Calculated properties

* glassy Ge26As20Sb16Te38: r²SCAN with HSE06's shift (remark: a learned potential made the glass; this method failed a lab check: Tauc gap, between like materials) theoretical Tauc optical gap 0.463 eV
* glassy Ge30Sb22Te34.6S13.4: r²SCAN+D3 (remark: a learned potential made the glass) theoretical E_g (without band tails) 1.06 eV